Calculated properties

compound & space group & functional & result & measured \\
\hline
Ti3AuGa2 & P4/mmm & r²SCAN & worst-axis ρ_0λ 21.2 ×10⁻¹⁶ Ω m² & - \\
La2Si2O7 & P21/c & r²SCAN shifted to the HSE06 gap & optical absorption edge at 1 μm⁻¹ (direct transitions only) 6.78 eV; calculated offset of the absorption onset above the band gap 0.49 eV; optical absorption edge at 10 μm⁻¹ (direct transitions only) 7.02 eV; α at 589 nm (direct transitions only) 0.00 per μm; photovoltaic efficiency limit of a 0.5 μm film from direct optical transitions 0.0 % & - \\
SrCa2Pt9 & R-3m & r²SCAN & bare intraband plasma frequency ħω_p 3.60 eV; minimum unscreened plasma energy over polarizations 2.32 eV; plasmonic quality factor −ε_1/ε_2 at 633 nm 0.39; opaque-surface solar absorptance α_sol 35 %; visible light transmittance of a 10 nm film 21 %; spectral width of the hyperbolic regime 0.00 eV & - \\
La2Co2Si & C2/c & r²SCAN & K_0 77 GPa & - \\
BaAuScTe3 & Pnma & r²SCAN+rVV10 & m*_DOS (electrons) 1.4 m_e; effective conduction band density of states (300 K) 4e+19 per cm³; energy offset of the second conduction band from the first 0.00 eV; effective mass of a hole (m*_h) 0.39 m_e; DOS effective mass m*_DOS (holes) 0.48 m_e; effective DOS N_v (T = 300 K) 8.3e+18 per cm³ & - \\
BaAgInTe3 & P21/m & r²SCAN+rVV10 & occupation n_5p per In atom 1.7; occupation n_5s per Te atom 1.8; VBM-referenced center of mass of the occupied Te 5s partial DOS -10.80 eV; occupation n_5p per Te atom 4.8; VBM-referenced center of mass of the occupied Te 5p partial DOS -2.18 eV & - \\
Sr5N2Se2 & C2/m & r²SCAN+rVV10 & valence-band separation E_v1 − E_v2 0.09 eV & - \\
V4SiSb2 & I4/mcm & r²SCAN & plasma energy 1.87 eV; Fermi-surface rms average of v_F 1.90 ×10⁵ m/s; interconnect figure of merit ρλ 28.9 ×10⁻¹⁶ Ω m²; lowest plasma frequency ω_p 1.59 eV; maximum plasma frequency 2.32 eV; best-axis ρλ 17.9 ×10⁻¹⁶ Ω m² & - \\
ordered Zr0.8Ti0.2Rh & P4/mmm & r²SCAN & interband contribution to ε_2 at 0.5 eV 76; interband contribution to ε_2 at 0.75 eV 37; interband contribution to ε_2 at 1 eV 26; interband contribution to ε_2 at 1.25 eV 23; interband contribution to ε_2 at 1.5 eV 18; interband contribution to ε_2 at 2 eV 14 & - \\
Hg2USe2 & C2/m & r²SCAN+rVV10 & occupied Se 4p band center relative to the Fermi level -3.16 eV & - \\
Ag4ZnIn & C2/m & r²SCAN & absorptive part ε_2 of the interband dielectric function averaged from 800 to 2500 nm 30 & - \\
strontium selenate & I41/amd & r²SCAN & G-modulus 20.9 GPa; Young's modulus 56.6 GPa; Poisson ratio (ν) 0.36; calculated density 4.12 g/cm3; bulk modulus of elasticity 63.9 GPa; universal elastic anisotropy index 13 & SrSeO4 (monoclinic, P21/c): density = 4.23 g/cm³ \\